Compound	Symmetry	System	Theory	Remark	Result
monoclinic HfO2	-	chromium at an interstitial site (Cr_i), in the lowest form on its migration path	r²SCAN	a rival form or path lies close; the supercell may bias an open shell's anisotropy; not checked against measurements	lowest principal elastic dipole moment at charge +3 and E_F = E_v (positive sign: defect expands the lattice) -7.2 eV; middle eigenvalue of the elastic dipole tensor, charge state +3, E_F at the valence band maximum (positive for lattice expansion) 11.9 eV; elastic dipole tensor, max. principal value (q = +3, E_F at VBM, > 0 for expansion) 21.2 eV
4H-SiC	-	chlorine incorporated on the carbon sublattice (Cl_C), in its lowest form at each charge	r²SCAN	not checked against measurements	lowest principal elastic dipole moment at charge +2 and E_F = E_v (positive sign: defect expands the lattice) 9.2 eV; middle eigenvalue of the elastic dipole tensor, charge state +2, E_F at the valence band maximum (positive for lattice expansion) 18.7 eV; elastic dipole tensor, max. principal value (q = +2, E_F at VBM, > 0 for expansion) 20.9 eV
B4 ZnO	-	carbon at an interstitial site (C_i), in the lowest form on its migration path	r²SCAN	a rival form or path lies close; not checked against measurements	lowest principal elastic dipole moment at charge +4 and E_F = E_v (positive sign: defect expands the lattice) 34.7 eV; middle eigenvalue of the elastic dipole tensor, charge state +4, E_F at the valence band maximum (positive for lattice expansion) 37.4 eV; elastic dipole tensor, max. principal value (q = +4, E_F at VBM, > 0 for expansion) 37.4 eV
ordered Hf0.5Zr0.5O2	Pc, No. 7	sulfur incorporated on the oxygen sublattice (S_O), an ordered alloy, in its lowest form at each charge	r²SCAN	not checked against measurements	algebraically smallest eigenvalue of P_ij, the elastic dipole tensor, in the 0 charge state (positive if the crystal expands) 1.8 eV; intermediate principal elastic dipole component, charge 0 (sign convention: positive = expansive) 14.0 eV; highest principal component of the elastic dipole tensor, P_max (charge state 0, positive for expansion of the host) 22.0 eV